Within r²SCAN, Pr5Ge3C (P63/mcm) is found to have a wavelength of the dip in reflectivity of 400 nm and a reflectance at the local minimum of the reflection spectrum of 37 %. Within r²SCAN, Sc5NiCu4 (P4/mmm) is found to have a wavelength of the dip in reflectivity of 460 nm and a reflectance at the local minimum of the reflection spectrum of 30 %. orthorhombic CuTe was studied in r2SCAN+rVV10, where its wavelength of the dip in reflectivity equals 480 nm and its reflectance at the local minimum of the reflection spectrum equals 25 %. ordered BaMg2.5Zn2.5 (Pmmm) was studied in r²SCAN, where its wavelength of the dip in reflectivity equals 460 nm and its reflectance at the local minimum of the reflection spectrum equals 64 %.